Simulation summary

Q: What does DD-RSH-CAM give for a substitutional Zr impurity at the Al site in Al7 N8 Sc1 (Cm) (ordered compound, not a random alloy, Wyckoff site 2a, 4 × N at d_avg = 1.91 Å)?
A: The distance from the Zr atom to its nearest neighbour, N (charge +1) is 2.00 Å, the displacement of the Zr atom from the lattice site (charge +1) is 0.10 Å, the distance from the Zr atom to its nearest neighbour, N (charge 0) is 2.04 Å, the displacement of the Zr atom from the lattice site (charge 0) is 0.15 Å, the distance from the Zr atom to its nearest neighbour, N (charge -1) is 2.05 Å and the displacement of the Zr atom from the lattice site (charge -1) is 0.21 Å.

Q: What does r²SCAN give for a substitutional Zr impurity at the Ta site in anosovite-type Ta3N5 (Wyckoff 4c, CN = 6 (N), d_avg = 2.08 Å)?
A: The distance from the Zr atom to its nearest neighbour, N (charge +3) is 2.10 Å and the displacement of the Zr atom from the lattice site (charge +3) is 0.15 Å.

Task: estimate the r²SCAN result for a substitutional Zr impurity at the Al site in Al3 N4 Y1 (Cm) (ordered compound, not a random alloy, Wyckoff site 2a, 4 × N at d_avg = 1.95 Å).
Answer: distance from the Zr atom to its nearest neighbour, N (charge +1) 2.03 Å and displacement of the Zr atom from the lattice site (charge +1) 0.18 Å

Task: estimate the HSE result for a substitutional Zr impurity at the B site in Al7 B1 N8 (Cm) (alloy with an ordered atomic arrangement).
Answer: distance from the Zr atom to its nearest neighbour, N (charge -2) 2.08 Å and displacement of the Zr atom from the lattice site (charge -2) 0.32 Å

Task: estimate the HSE result for a substitutional Zr impurity at the Si site in beta-Si3N4.
Answer: distance from the Zr atom to its nearest neighbour, N (charge 0) 1.99 Å, displacement of the Zr atom from the lattice site (charge 0) 0.16 Å, distance from the Zr atom to its nearest neighbour, N (charge -1) 2.01 Å, displacement of the Zr atom from the lattice site (charge -1) 0.31 Å, distance from the Zr atom to its nearest neighbour, N (charge -2) 2.01 Å and displacement of the Zr atom from the lattice site (charge -2) 0.34 Å